When Fe incorporated on the Mn sublattice (Fe_Mn) in Mn2VPO7 (#8) (substituted fraction x = 1/8) is calculated with r2SCAN, the net spin magnetisation per cell is 39 Bohr magnetons and the maximum site-projected spin moment is 4.207 Bohr magnetons.

We ran LDA on neutral interstitial Mo (Mo_i) in molybdenum monoarsenide (MoAs) (#156) (arsenic-rich, 36 atoms/cell) (remark: doubtful: it includes the strain energy of another functional's geometry) and found that its formation enthalpy is 5.86 eV.